## BZT (Ba₃O₉Ta₂Zn)
r2SCAN with the gap of HSE06, with independent particles results
highest principal refractive index at 450 nm: 2.15